DFT results

We ran LAK on r²SCAN geometries on an In atom (neighbours O at 2.12, 2.17, 2.20, 2.23 and 2.48 Å; H at 1.83 Å; nearest metal In at 3.23 Å; 1.83 Å from the defect) at interstitial H (charge -1; as H on metal; nearest metals In at 1.8 Å, In at 2.0 Å, In at 3.0 Å, In at 3.4 Å and Ga at 3.5 Å) in amorphous In-Ga oxide (In:Ga = 2:1) (remark: such values missed their lab check, which had only other elements; a learned potential made the glass; usually not the lowest form at this charge; includes a lasting rearrangement of the glass) and found that its quadrupole coupling C_Q of ¹¹⁵In is 217 MHz and its field-gradient asymmetry η is 0.82.
When an In atom (bonded to 6 O at 2.11 to 2.38 Å) (the lower in coupling of 2 such) in amorphous In-Ga-Zn oxide (In:Ga:Zn = 1:2:1) (defect-free, quenched sample 7) is calculated with HSE06 on r²SCAN geometries (remark: such values missed their lab check, which had only other elements; a learned potential made the glass), the quadrupole coupling C_Q of ¹¹⁵In is 147 MHz.
When an In atom (bonded to 5 O; to 6 O without the defect; 2.69 Å from the defect) at an O vacancy (charge +2; the missing O was bonded to 1 In, 2 Ga and 1 Zn; nearest metals Ga at 2.1 Å, Ga at 2.3 Å, In at 2.7 Å, Ga at 3.0 Å and Zn at 3.0 Å) in amorphous In-Ga-Zn-O (In:Ga:Zn = 2:1:1) is calculated with HSE06 on r²SCAN geometries (remark: such values missed their lab check, which had only other elements; a learned potential made the glass; includes a lasting rearrangement of the glass), the quadrupole coupling C_Q of ¹¹⁵In is 283 MHz.
When an In atom (bonded to 6 O; 3.72 Å from the defect) at interstitial H (charge -1; as a hydroxyl; nearest metals Ga at 2.5 Å, Ga at 2.6 Å, In at 2.9 Å, In at 3.1 Å and Ga at 3.3 Å) in a-InGaO (In:Ga = 1:2) is calculated with LAK on r²SCAN geometries (remark: such values missed their lab check, which had only other elements; a learned potential made the glass; it may ionize in a larger cell; metals trap two of the electrons, and in HSE06 such forms are almost never as stable as charge +1), the quadrupole coupling C_Q of ¹¹⁵In is 136 MHz.
When an In atom (with a share of the trapped electrons; neighbours O at 2.15, 2.16, 2.21, 2.34 and 2.35 Å; nearest metal In at 2.86 Å; 2.86 Å from the defect) at interstitial H (charge -1; as a hydroxyl; nearest metals Zn at 2.2 Å, Zn at 2.2 Å, Zn at 2.6 Å, In at 2.7 Å and In at 2.9 Å) in amorphous In-Zn oxide (In:Zn = 1:2) is calculated with HSE06 on r²SCAN geometries (remark: such values missed their lab check, which had only other elements; a learned potential made the glass; it may ionize in a larger cell; metals trap two of the electrons, and in HSE06 such forms are almost never as stable as charge +1), the quadrupole coupling C_Q of ¹¹⁵In is 123 MHz and the field-gradient asymmetry η is 0.48.
When an In atom (bonded to 6 O; 3.28 Å from the defect) at an O vacancy holding two H (charge +2; as one H on metal and a hydroxyl; the missing O was bonded to 4 In; nearest metals In at 2.1 Å, In at 2.1 Å, In at 2.4 Å, In at 2.6 Å and In at 3.5 Å) in In2O3 (amorphous) is calculated with DFT-r2SCAN (remark: such values missed their lab check, which had only other elements; a learned potential made the glass), the quadrupole coupling C_Q of ¹¹⁵In is -139 MHz and the field-gradient asymmetry η is 0.68.
We ran LAK on r²SCAN geometries on an In atom (bonded to 6 O; 3.78 Å from the defect) at an O vacancy with one H 2.3 Å away (charge -1; as H on metal; the missing O was bonded to 2 In and 2 Ga; the metals nearest to the vacant site are In at 1.8 Å, Ga at 2.2 Å, In at 2.4 Å, Ga at 2.4 Å and In at 2.8 Å) in amorphous In-Ga-Zn-O (In:Ga:Zn = 3:2:1) (remark: such values missed their lab check, which had only other elements; a learned potential made the glass; metals trap two of the electrons, and in HSE06 such forms are almost never as stable as charge +1) and found that its quadrupole coupling C_Q of ¹¹⁵In is 263 MHz.
When an In atom (bonded to 6 O; to 5 O without the defect; 2.75 Å from the defect) at interstitial H (charge +1; as a hydroxyl; nearest metals Ga at 2.4 Å, In at 2.6 Å, In at 2.8 Å, In at 2.9 Å and Zn at 3.2 Å) in amorphous In-Ga-Zn-O (In:Ga:Zn = 10:1:1) is calculated with LAK on r²SCAN geometries (remark: such values missed their lab check, which had only other elements; a learned potential made the glass; includes a lasting rearrangement of the glass), the quadrupole coupling C_Q of ¹¹⁵In is -237 MHz.